Simulation summary

| Crystal | Space group | Theory | Remark | Energy of mixing from Cu4Ag3In3Sn2 and Cu4Pd3In3Sn2 in the R3m structure [meV/atom] |
|---|---|---|---|---|
| Cu4AgPd2In3Sn2 | Cm | PBEsol | doubtful: a label or description may not fit the structure that was computed | -6.484 |